- ZrNb3O6 in R-3: DFT (PBEsol) cell volume per atom 13.8 Å³ per atom
- AlIrBaO₆ in P312: DFT (PBEsol) cell volume per atom 14.2 Å³ per atom